Simulation summary

C solute occupying an interstitial site at a Σ75 (3 -4 0)/(2 -11 10) asymmetric boundary in bcc Mo, θ = 52.2°, number 87 of 140 candidate sites, most stable first, ranked by a machine-learned force field, solute areal density 0.67 nm⁻² | LAK + Landauer transport (remark: the same calculation in r2SCAN missed its lab check on pure metals' clean boundaries) | specific resistance added to the clean boundary's: 0.041 fΩ m² | specific resistance: 1.04 fΩ m² | mean electron reflection probability (incident from the (3 -4 0) grain): 54.5 % | mean electron reflection probability (incident from the (2 -11 10) grain): 53.8 % | Landauer conductance per area: 0.5210 ×10¹⁵ S/m²